r2SCAN gives Sc<sub>2</sub>Ni<sub>4</sub>AlSi<sub>3</sub> [P-4m2] an interband ε2 (3 eV) of 11 and an interband ε2 (5 eV) of 8.2.

r²SCAN+rVV10 predicts that Cs2CaYbP2 [P-4m2] has a width of hyperbolic range of 0.00 eV and a mean interband ε2 from 800 to 2500 nm of 2.1.

r2SCAN gives NbCoIr<sub>2</sub> [Cmcm] an elastic constant (C44) of 118 GPa, an elastic constant (C55) of 131 GPa and an elastic constant (C66) of 137 GPa.

r²SCAN+U+rVV10 gives LiTl2TiCl6 [C2/m] an energy above hull of 0.0 meV/atom, a density of 4.62 g/cm³ and a formation energy with spin-orbit coupling of -1.626 eV/atom.

r2SCAN predicts that Y4C2F [Imma] has an electrons per atom (filled shells, Y 4d) of 1.8, a band centre from the Fermi level (filled shells, Y 4d) of -2.43 eV, an electrons per atom (filled shells, C 2p) of 3.4, a band centre from the Fermi level (filled shells, C 2p) of -2.18 eV, an electrons per atom (filled shells, F 2p) of 5.6 and a band centre from the Fermi level (filled shells, F 2p) of -8.45 eV.

r2SCAN predicts that V2CoPt [P4/mmm] has a states at Fermi level with spin-orbit coupling of 0.81 per eV per atom and a cohesive energy with spin-orbit coupling of 5.12 eV/atom.

r2SCAN predicts that SrReO<sub>4</sub>Cl [C2/m] has an energy above hull of 40 meV/atom, a cohesive energy of 5.44 eV/atom, a density of 4.28 g/cm³ and a formation energy with spin-orbit coupling of -2.292 eV/atom.

r2SCAN gives Ti<sub>5</sub>Zn<sub>2</sub>C<sub>3</sub> [R-3m] a volume of 13.0 Å³ per atom.

r2SCAN predicts that Zr<sub>3</sub>CoRu<sub>2</sub> [P4/mmm] has an absorption of a small sphere in water (400 to 700 nm) of 10 μm²/μm³ and an absorption of a small sphere in water (700 to 1350 nm) of 4.9 μm²/μm³.

r2SCAN gives AgAu<sub>6</sub>Al<sub>2</sub> [Amm2] an interband ε2 (0.5 eV) of 89, an interband ε2 (0.75 eV) of 76, an interband ε2 (1 eV) of 42, an interband ε2 (1.25 eV) of 35, an interband ε2 (1.5 eV) of 31 and an interband ε2 (2 eV) of 16.

r²SCAN+rVV10 predicts that Sr<sub>2</sub>ScO<sub>3</sub>I [P4/nmm] has a mean Bader basin volume (Sr) of 17.4 Å³, a mean Bader basin volume (Sc) of 8.7 Å³, a mean Bader basin volume (O) of 15.5 Å³ and a mean Bader basin volume (I) of 45.5 Å³.

r2SCAN gives YPdGa<sub>3</sub> [Pnma] a mean Bader charge (Y) of 1.61 e, a mean Bader charge (Pd) of -1.09 e and a mean Bader charge (Ga) of -0.17 e.

r²SCAN+U predicts that Ba<sub>4</sub>YPu<sub>3</sub>O<sub>12</sub> [P-1] has a net moment of 0.15 μB per atom.

r2SCAN predicts that Hf<sub>3</sub>Zr<sub>3</sub>FeAl<sub>2</sub> [P-62m] has a sizes of spin moments (with spin-orbit coupling, Fe) of 1.34 μB.

r²SCAN+rVV10 predicts that LiZr<sub>2</sub>Te<sub>4</sub> [C2/m] has an energy of formation of -1.11 eV per atom.

r2SCAN predicts that NiRu<sub>3</sub>P<sub>8</sub> [P2/m] has a reflectance (450 nm) of 46 %, a reflectance (550 nm) of 44 %, a reflectance (633 nm) of 42 % and a reflectance (650 nm) of 42 %.

r2SCAN predicts that Ba<sub>2</sub>AuSi [Cmcm] has an energy of formation of -0.59 eV per atom.

r²SCAN+U gives Sr10CoFe4Mo5O30 [P-1] a net moment of 0.00 μB per atom.

r2SCAN predicts that La<sub>2</sub>YAlC [P4/mmm] has a colour CIELAB (L*) of 77, a colour CIELAB (a*) of -2, a colour CIELAB (b*) of 5 and a colour CIELAB (C*) of 6.

r2SCAN predicts that HfTi<sub>3</sub>Ru<sub>2</sub> [P4/mmm] has a colour CIELAB (L*) of 79, a colour CIELAB (a*) of 3, a colour CIELAB (b*) of -1 and a colour CIELAB (C*) of 3.

r2SCAN predicts that Fe<sub>5</sub>NiPt<sub>4</sub> [Pmmm] has a net moment of 1.80 μB per atom.

r²SCAN+rVV10 gives C<sub>18</sub>H<sub>14</sub>N<sub>2</sub>O<sub>3</sub>S [P-1] an energy above hull of 275 meV/atom, a cohesive energy of 5.16 eV/atom and a density of 1.59 g/cm³.

r2SCAN gives Ca<sub>3</sub>Mg<sub>4</sub>Si<sub>4</sub> [Immm] a plasma frequency of 1.33 eV, a rms Fermi velocity of 3.59 ×10⁵ m/s, a resistivity times mean free path of 109 ×10⁻¹⁶ Ω m², a lowest plasma frequency of 0.67 eV, a highest plasma frequency of 1.98 eV and a resistivity times mean free path along best axis of 56.1 ×10⁻¹⁶ Ω m².

r2SCAN gives the 99Ru Mössbauer spectrum of YRuP [Pnma] an isomer shift against Ru metal (Ru) of -0.47 mm/s, a quadrupole coupling (Ru) of 0.54 mm/s, a field gradient Vzz (Ru) of 6.97 ×10²¹ V/m² and a field gradient's asymmetry (Ru) of 0.15.

HSE06 gives MgGeSe<sub>3</sub> [P2<sub>1</sub>/m] a calculated band gap of 1.38 eV.

r²SCAN+rVV10 gives Sr<sub>6</sub>BiP<sub>2</sub>I<sub>3</sub> [C2/m] a field gradient Vzz (Bi) of 13.7 ×10²¹ V/m², a field gradient's asymmetry (Bi) of 0.96, a quadrupole coupling size (Bi) of 140 MHz, a highest NQR line (Bi) of 21.4 MHz, a field gradient Vzz (P) of 1.44 ×10²¹ V/m² and a field gradient's asymmetry (P) of 0.60.

r2SCAN predicts that Mo<sub>6</sub>FeNi<sub>3</sub>N<sub>2</sub> [P2<sub>1</sub>] has an electrons per atom (filled shells, Mo 4d) of 5.1, a band centre from the Fermi level (filled shells, Mo 4d) of -3.03 eV, an electrons per atom (filled shells, Fe 3d) of 6.6, a band centre from the Fermi level (filled shells, Fe 3d) of -2.99 eV, an electrons per atom (filled shells, Ni 3d) of 8.8 and a band centre from the Fermi level (filled shells, Ni 3d) of -2.04 eV.

r2SCAN predicts that Rh<sub>5</sub>PdAl<sub>6</sub> [Immm] has an absorption of a small sphere in water (400 to 700 nm) of 22 μm²/μm³ and an absorption of a small sphere in water (700 to 1350 nm) of 7.8 μm²/μm³.

r²SCAN+rVV10 shifted to the HSE06 gap gives Cs<sub>2</sub>TiSe<sub>3</sub> [C2/m] a calculated onset above band gap of 0.41 eV, an onset of direct absorption at 10 per μm of 3.13 eV, a direct absorption at 589 nm of 0.064 per μm and an efficiency of an ideal solar cell 0.5 μm thick by direct absorption of 13.7 %.

r2SCAN gives NbVB<sub>4</sub> [Immm] a volume of 8.6 Å³ per atom.

r2SCAN gives Zr<sub>3</sub>ZnGa<sub>3</sub> [C2/m] an electrons per atom (filled shells, Zr 4d) of 3.1, a band centre from the Fermi level (filled shells, Zr 4d) of -1.61 eV, an electrons per atom (filled shells, Zn 3d) of 9.9, a band centre from the Fermi level (filled shells, Zn 3d) of -7.56 eV, an electrons per atom (filled shells, Ga 4s) of 1.1 and a band centre from the Fermi level (filled shells, Ga 4s) of -6.76 eV.

r²SCAN+U predicts that CuCoF7 [Imma] has a quadrupole coupling size (Co) of 182 MHz and a highest NQR line (Co) of 38.8 MHz.